Calculated properties

| Crystal | Theory | Remark | Harmonic-oscillator adsorption free energy at 10 Pa, 200 °C [eV] | Harmonic-oscillator adsorption free energy at 10 Pa, 300 °C [eV] | Harmonic-oscillator adsorption free energy at 10 Pa, 400 °C [eV] |
|---|---|---|---|---|---|
| MoO2F adsorbate on Mo(111) | optB88-vdW//rev-vdW-DF2 | the same calculation in rev-vdW-DF2 missed its lab check on binding energies | -5.05 | -4.74 | -4.44 |
| AlCl adsorbed on W(110) | rev-vdW-DF2 | this method missed its lab check on binding energies | -1.66 | -1.43 | -1.20 |
| Si/Ti-terminated Ti5Si3(0001) with adsorbed CH3 | optB88-vdW//rev-vdW-DF2 | the same calculation in rev-vdW-DF2 missed its lab check on binding energies; the program warned about an electronic state | -1.84 | -1.59 | -1.33 |
| SiF4 on Si-terminated NbSi2(10-12) | r2SCAN+rVV10//rev-vdW-DF2 | the same calculation in rev-vdW-DF2 missed its lab check on binding energies | 0.81 | 1.02 | 1.22 |
| C2H2 adsorbed on the ScSi (010) face terminated by scandium and silicon (c axis shortest, b axis longest) | RPBE//rev-vdW-DF2 | the same calculation in rev-vdW-DF2 missed its lab check on binding energies; the program warned about an electronic state | -0.15 | 0.11 | 0.37 |
| Ni/Si-terminated NiSi(111) with adsorbed SiF2I2 | optB88-vdW//rev-vdW-DF2 | the same calculation in rev-vdW-DF2 missed its lab check on binding energies | 0.65 | 0.91 | 1.17 |
| SiH3F on Si-terminated Mo5Si3(110) | RPBE//rev-vdW-DF2 | the same calculation in rev-vdW-DF2 missed its lab check on binding energies | 0.57 | 0.82 | 1.06 |
| Al/Co-terminated CoAl(110) with adsorbed Al(CH3)F2 | r2SCAN+rVV10//rev-vdW-DF2 | the same calculation in rev-vdW-DF2 missed its lab check on binding energies; some starts fell apart, so it may be short-lived; the slab's lower magnetic state isn't used | -0.52 | -0.25 | 0.01 |